Computed values

Hf2 S1 Se2 Te1 (space group Pm, monoclinic), freestanding sheet, 2-layer-thick film by LDA (remark: doubtful) => D(E) averaged from about 0.2 eV below to about 0.2 eV above E_F 0.116 states/eV per atom
BaAu₂ intermetallic (space group P6/mmm, hexagonal), (112̄0)-oriented surface, slab thickness = 12.0 Å by PBEsol (remark: doubtful) => D(E) averaged from about 0.2 eV below to about 0.2 eV above E_F 0.270 states/eV per atom
Sb2 Te3 (space group R3̄m, rhombohedral), freestanding sheet, 2-layer-thick film by optB88-vdW => cleaving energy 0.40 J/m²
C2 Si1 Ta1 (space group R3m, rhombohedral), phosphorus replacing silicon, site fraction 1/7 by WC => D(E) averaged from about 0.4 eV below to about 0.4 eV above E_F 0.377 states/eV per atom
β-tin Si (space group I41/amd), (001) surface, 8.6 Å film by PBEsol => γ_surf 1.22 J/m² [expt.: Si (Fd-3m): surface energy = 1.24 J/m² (single crystal, solid-vapour)]
As1 B2 Sb1 (space group R3m, rhombohedral), neutral antimony vacancy, 28-atom supercell, elemental reference states by LDA (remark: doubtful: it includes the strain energy of another functional's geometry) => E_f 5.27 eV
ScCrFeCoO6 (space group R3) by PBEsol => B_0 218 GPa
zinc-blende GaBi, (110)-oriented surface, slab thickness = 9.0 Å by RPBE => ionisation energy 3.89 eV
CrNbO4 (space group I-4m2), (100) surface, 7.7 Å film by r2SCAN => magnetization M 0.50 μ_B/atom
Mn₂FeCo intermetallic (space group Immm, orthorhombic), (010)-oriented surface, slab thickness = 3.9 Å by MEAM (force field) => γ_surf 1.82 J/m²
AuCuSn2 (space group Imm2), (010) surface, 5.2 Å film by PBE => WF 4.42 eV
delafossite CuInO₂ (space group R3̄m, rhombohedral), (112̄0)-oriented surface, slab thickness = 8.4 Å by HSE06 => computed smallest valence-to-conduction band gap at the same k-point 1.337 eV